* orthorhombic iridium silicide (IrSi) in Pnma, indium atom occupying an iridium lattice site: RPBE on r2SCAN geometries (remark: not checked against measurements) solution energy (against bulk In and bulk Ir) 1.88 eV